Calculated properties

HSE run on Nb4 Rh1 Ti4(110) slab (space group I4/mmm, no. 139), 13.6 Å film (remark: doubtful: it includes the strain energy of another functional's geometry) finished: surface energy γ = 2.2 J/m^2
DFT-LDA run on orthorhombic perovskite CaTiO₃(001) slab, 5.3 Å film (remark: doubtful: it includes the strain energy of another functional's geometry) finished: surface energy γ = 1.3 J/m^2
GGA-PBEsol run on Ca1 Sn1 Zn1(101̄0) slab (space group P6₃mc, no. 186), 16.0 Å film finished: surface energy γ = 1.3 J/m^2
GGA-PBEsol run on In2 Pd1(010) slab (space group Fddd, no. 70), 7.4 Å film finished: surface energy γ = 0.9 J/m^2
HSE run on Al3 Co1 Cu1 Rh1(010) slab (space group Amm2, no. 38), 8.3 Å film (remark: doubtful: it includes the strain energy of another functional's geometry) finished: surface energy γ = 1.5 J/m^2
BLYP run on BaZnGe3 (space group I4mm), (100) surface, 4.7 Å film (remark: doubtful: it includes the strain energy of another functional's geometry) finished: surface energy γ = 0.3 J/m^2
GGA-PBEsol run on SrSeO3 (space group Pnma), (100) surface, 12.5 Å film finished: surface energy γ = 0.3 J/m^2
SOGGA run on CoPbO6At (space group P312), (11-20) surface, 5.2 Å film (remark: doubtful: it includes the strain energy of another functional's geometry) finished: surface energy γ = 0.5 J/m^2
DFT-LDA run on Ag8 Cu1(0001) slab (space group P3̄1m, no. 162), 20.8 Å film (remark: doubtful: it includes the strain energy of another functional's geometry) finished: surface energy γ = 1.1 J/m^2
optPBE-vdW run on Ca1 Cu1 La1 Ni1(110) slab (space group Amm2, no. 38), 7.1 Å film (remark: doubtful: it includes the strain energy of another functional's geometry) finished: surface energy γ = 0.9 J/m^2
DFT-LDA run on H2 Ta1(111) slab (space group Fm3̄m, no. 225), 20.8 Å film finished: surface energy γ = 1.4 J/m^2
optPBE-vdW run on Mo5 Nb1 Ti1(010) slab (space group Fmm2, no. 42), 11.2 Å film (remark: doubtful: it includes the strain energy of another functional's geometry) finished: surface energy γ = 2.6 J/m^2
GGA-PBEsol run on CaScTaIr2 (space group I-4m2), (100) surface, 4.3 Å film finished: surface energy γ = 1.6 J/m^2
PET-OMat-S (machine-learned potential) run on FeCo2Ni2 (space group I4mm), (110) surface, 5.2 Å film finished: surface energy γ = 2.5 J/m^2
r²SCAN run on Y2CuGe6 (space group Amm2), (010) surface, 8.0 Å film (remark: doubtful: it includes the strain energy of another functional's geometry) finished: surface energy γ = 0.9 J/m^2
r²SCAN run on Al1 Cu6 Y2(101̄0) slab (space group P3̄m1, no. 164), 13.9 Å film finished: surface energy γ = 1.3 J/m^2
r2SCAN+SOC run on Au2 C1 Ti2(101̄1) slab (space group R3̄m, no. 166), 5.2 Å film (remark: doubtful: it includes the strain energy of another functional's geometry) finished: surface energy γ = 1.6 J/m^2
PET-OMAD-S (machine-learned potential) run on Mo3 Ti1(110) slab (space group Fm3̄m, no. 225), 11.0 Å film finished: surface energy γ = 2.7 J/m^2
PBEsol+D3(BJ) run on RbHS (space group P21/m), (010) surface, 20.2 Å film (remark: doubtful: it includes the strain energy of another functional's geometry) finished: surface energy γ = 0.3 J/m^2
vdW-DF2 run on CrBr2 (space group P42/mnm), (001) surface, 9.4 Å film (remark: doubtful: it includes the strain energy of another functional's geometry) finished: surface energy γ = 0.5 J/m^2
EAM (force field) run on Mo3 Ta1(101) slab (space group P4/nmm, no. 129), 9.2 Å film finished: surface energy γ = 2.6 J/m^2
HSE12s run on body-centered cubic Ta(311) slab, 3.5 Å film (remark: doubtful: it includes the strain energy of another functional's geometry) finished: surface energy γ = 2.9 J/m^2 [experiment: Ta (bcc, Im-3m): mean surface energy 2.8 J/m²]
r2SCAN+SOC run on Ga1 O1(001) slab (space group P4₁2₁2, no. 92), 11.2 Å film finished: surface energy γ = 1.8 J/m^2
GGA-PBEsol run on La1 Mg5 Y2(100) slab (space group I4/mmm, no. 139), 5.3 Å film finished: surface energy γ = 0.9 J/m^2